Simulation summary

r²SCAN gives Ti6MnP2 (P-62m) a formation energy of -0.74 eV/atom.
HSE gives ScRh$_{2}$Pt (P4/mmm, tetragonal) a formation energy of -0.95 eV/atom.
r²SCAN gives Ni$_{2}$Fe$_{2}$CoPd$_{2}$ (Pm, monoclinic) (remark: doubtful: it includes the strain energy of another functional's geometry) a formation energy of 0.04 eV/atom.
MACE-MPA-0 (machine-learned potential) gives InNbO4 (C2/m) a formation energy of -2.32 eV/atom.
r2SCAN+D3(BJ) predicts that a free-standing 2D crystal of WSSe (Pmma, orthorhombic) (1 layer) has a formation energy of -0.72 eV/atom.
r2SCAN+D3(BJ) predicts that SbAs5S3Se6 (Cm) has a formation energy of -0.15 eV/atom.
SevenNet-l3i5 (machine-learned potential) predicts that trinickel boride (Cmcm, orthorhombic) has a formation energy of -0.27 eV/atom. Experiment gives Ni3B (orthorhombic, Pnma) a formation enthalpy of -88.9 kJ/mol (298 K).
PET-OMat-S (machine-learned potential) gives NbCuSe$_{2}$ (P6$_{3}$mc, hexagonal) a formation energy of -0.57 eV/atom.
SevenNet-0 (machine-learned potential) predicts that La$_{3}$Te$_{2}$S (P$\bar{3}$m1, trigonal) has a formation energy of -1.79 eV/atom.
DFT-LDA predicts that KInBr3 (R3) (remark: doubtful: it includes the strain energy of another functional's geometry) has a formation energy of -1.37 eV/atom.
GGA-PBEsol predicts that lithium hexafluorostannate (P321, trigonal) has a formation energy of -2.74 eV/atom.
PET-MAD-S 1.6 (machine-learned potential) predicts that Ta$_{12}$Sn$_{3}$Au (Fm$\bar{3}$, cubic) has a formation energy of -0.05 eV/atom.
r2SCAN+D3(BJ) gives Nb$_{3}$Ga$_{2}$C (P4$_{1}$32, cubic) a formation energy of -0.55 eV/atom.
MACE-MPA-0 (machine-learned potential) predicts that Zr8NbMoGa6 (I-42m) has a formation energy of -0.53 eV/atom.
GGA-PBEsol predicts that TiMoN (P4/nmm, tetragonal) has a formation energy of -1.20 eV/atom.
r²SCAN gives LaNi$_{2}$BiAs (P4/nmm, tetragonal) a formation energy of -0.67 eV/atom.
GGA-PBEsol gives NiCuAl3 (R3m) a formation energy of -0.23 eV/atom.
SCAN+rVV10 gives double perovskite MgLa$_{2}$HfO$_{6}$ (remark: doubtful: it includes the strain energy of another functional's geometry) a formation energy of -3.80 eV/atom.
r2SCAN+D3(BJ) gives a free-standing 2D crystal of TaSe$_{2}$H (R3m, rhombohedral) (1 layer) a formation energy of -0.79 eV/atom.
vdW-DF2 predicts that HfCrSi (Pnma, orthorhombic) (remark: doubtful: it includes the strain energy of another functional's geometry) has a formation energy of -0.35 eV/atom.
PET-OMat-S (machine-learned potential) gives RhZn$_{2}$Ga (P6$_{3}$/mmc, hexagonal) a formation energy of -0.34 eV/atom.
HSE predicts that Ca4Bi4O8IBrCl2 (Cm) has a formation energy of -2.00 eV/atom.
PET-OMat-S+D3(BJ) (machine-learned potential) predicts that Ba$_{2}$CaGa$_{2}$P$_{4}$ (C2/m, monoclinic) has a formation energy of -0.89 eV/atom.
r²SCAN predicts that Zr6Al2P (P-62m) has a formation energy of -0.68 eV/atom.